Computed values

## tetragonal RbInTe2 (rubidium indium telluride) [I4/mcm]
r2SCAN meta-GGA results
r2SCAN gap without the coupling: 1.43 eV

## C12H8F2N2 [P21/c]
r2SCAN meta-GGA results
r2SCAN gap without the coupling: 1.85 eV

## NaInGa2Br8 [P-3]
r2SCAN meta-GGA results
r2SCAN gap without the coupling: 4.18 eV

## orthorhombic KCdRhF6 (potassium cadmium rhodium fluoride) [Imma]
r2SCAN meta-GGA results
r2SCAN gap without the coupling: 1.61 eV

## orthorhombic SrHF [Pnma]
r2SCAN meta-GGA results
r2SCAN gap without the coupling: 4.08 eV

## tetragonal K2ScSi4O10F [I4/m]
r2SCAN meta-GGA results
r2SCAN gap without the coupling: 5.42 eV

## monoclinic AgBiO2 (silver bismuth oxide) [P2_1/m]
r2SCAN meta-GGA results
r2SCAN gap without the coupling: 1.51 eV

## rhombohedral TlBaSCl [R3m]
r2SCAN meta-GGA results
r2SCAN gap without the coupling: 3.07 eV

## monoclinic C17H21BrO [P2_1]
r2SCAN meta-GGA results
r2SCAN gap without the coupling: 3.71 eV

## hexagonal K2Si4O9 [P6_3/m]
r2SCAN meta-GGA results
r2SCAN gap without the coupling: 5.56 eV

## monoclinic PbMgHg2F8 (lead magnesium mercury fluoride) [P2/m]
r2SCAN meta-GGA results
r2SCAN gap without the coupling: 2.83 eV

## monoclinic ordered Sr3Sb1.5P0.5 [P2_1/c]
r2SCAN meta-GGA results
r2SCAN gap without the coupling: 1.28 eV